rhombohedral Bi2Se3 in R-3m, Ir on Bi's site by r2SCAN+rVV10 → Bader charge of the Ir atom (defect charge +1) 0.37 e, Bader charge of the Ir atom (defect charge 0) 0.32 e